Calculated properties

At the transition-state theory on rev-vdW-DF2//r²SCAN+rVV10 (no better than guessing on published processes) level, the initial uptake of tricarbonyl(trimethylenemethane)ruthenium after the inhibitor acetylacetone (enol) (100 Pa; a full layer wherever it stays) on bare Co(0001) vs. a-SiO2 (4.1 OH/nm²) (precursor pressure at the surface 10 Pa) (remark: this method missed its lab check on sticking probabilities; first steps on ideal surfaces, not a film's selectivity; one patch of a glass that a learned potential made; the reference surface relaxed to a lower form; the slab has a lower form; this approach missed its lab check on selectivity; uptake on Co(0001) is rough) shows a log10 of the uptake rate ratio of Co(0001) to SiO2 at 150 °C of -13.1.